clean (110) surface of tungsten, NH3 adsorbed on a full inhibitor layer of aniline (bound by aniline → C6H6N* + ½ H2; 2.7 per nm²), slab cell with a surface area of 1.48 nm² by r2SCAN+rVV10 (remark: includes a rearrangement of the surface) -> shortest distance from the molecule's N to the surface's W 2.32 Å, net Bader charge of the adsorbed molecule 0.04 e
bare WC(0001), ending in W, (cyclopentadienyl)tris(dimethylamido)hafnium adsorbed, 0.88 nm² cell by r2SCAN+rVV10 -> shortest distance from the molecule's N to the surface's W 2.31 Å, elongation of the molecule's most stretched Hf-N bond on adsorption 8 %, net Bader charge of the adsorbed molecule -0.51 e